{"formula": "Hg4SSe2Te", "sg": "I-42m", "xc": "N12", "maximum zone-centre vibrational frequency of the computational cell [cm⁻¹]": 226.4}
{"formula": "Mg3NiO4", "sg": "Pm-3m", "case": "+3% uniaxial strain along [110]", "xc": "rigid-ion Morse (force field)", "maximum zone-centre vibrational frequency of the computational cell [cm⁻¹]": 689.5, "E(ε) − E(0) [meV atom⁻¹]": 6.516, "σ (uniaxial, tension positive) [GPa]": 7.216}
{"formula": "VCrSe4", "sg": "P2/m", "xc": "rVV10", "remark": "doubtful: the cells may be in different spin or electronic states, so their differences needn't come from the stated change", "maximum zone-centre vibrational frequency of the computational cell [cm⁻¹]": 281.4, "largest atomic spin magnetic moment [μB]": 2.369}
{"formula": "Sn4AsBr5", "sg": "C2/m", "xc": "HSE06", "maximum zone-centre vibrational frequency of the computational cell [cm⁻¹]": 168.1}
{"formula": "Ba2CoGe", "sg": "Cm", "xc": "PET-OMat-S (machine-learned potential)", "maximum zone-centre vibrational frequency of the computational cell [cm⁻¹]": 198.3}
{"formula": "MgZnHgO3", "sg": "P2/m", "xc": "GAM", "maximum zone-centre vibrational frequency of the computational cell [cm⁻¹]": 610.5}
{"formula": "YCuSnSe2S", "sg": "Cc", "xc": "CAM-B3LYP", "maximum zone-centre vibrational frequency of the computational cell [cm⁻¹]": 276.1}
{"formula": "Rb2PdTe2", "sg": "Immm", "xc": "r²SCAN", "maximum zone-centre vibrational frequency of the computational cell [cm⁻¹]": 190.6}
{"formula": "InSnSb", "sg": "F-43m", "xc": "r²SCAN", "maximum zone-centre vibrational frequency of the computational cell [cm⁻¹]": 98.29}
{"formula": "KGaGeSeS3", "sg": "P1", "xc": "HISS", "maximum zone-centre vibrational frequency of the computational cell [cm⁻¹]": 413.6, "mixing energy relative to KGaGeS4 and KGaGeSe4 in the I-4 structure [meV atom⁻¹]": 3.216}
{"formula": "Rb2MgCl4", "sg": "I4/mmm", "xc": "GGA-PBEsol", "maximum zone-centre vibrational frequency of the computational cell [cm⁻¹]": 283.0}
{"formula": "HfZr2Se3S3", "sg": "P1", "xc": "rVV10", "maximum zone-centre vibrational frequency of the computational cell [cm⁻¹]": 293.2, "mixing energy relative to HfZr2Se6 and HfZr2S6 in the P-31m structure [meV atom⁻¹]": 2.242}